Simulation summary

Formula; Space group; System; Functional; Result
Ba2ZrSnO6 (barium zirconium tin oxide); P4/mmm; (110) in-plane biaxial strain of +1.2%; GGA-PBEsol; "lowest zone-centre optic mode frequency (negative when imaginary) 73.48 1/cm; relative permittivity εr (electronic contribution, averaged over directions) 4.718; orientationally averaged refractive index in the long-wavelength limit 2.172"
Pb5Se2Te3; C2/m; -1% biaxial strain in the (001) plane; GGA-PBEsol; calculated band gap 0.3 eV